1. step AlF(ad) + H(ad) → HF(ad) + Al(ad) on the Mo (110) facet: RPBE//rev-vdW-DF2 (remark: this method puts whole depositions too far uphill) ΔE$_r$ (each adsorbed species calculated separately) 2.41 eV
2. the reaction CH3C(C)CH* → CH3C(C)C* + H* on Ru(10-15): rev-vdW-DF2 (remark: not checked against measurements) ΔE$_r$ (each adsorbed species calculated separately) 0.31 eV